Calculated properties

PET-OMat-S+D3(BJ) (machine-learned potential) run on Hf₃S₅Te (P31m) finished: B0 = 34 GPa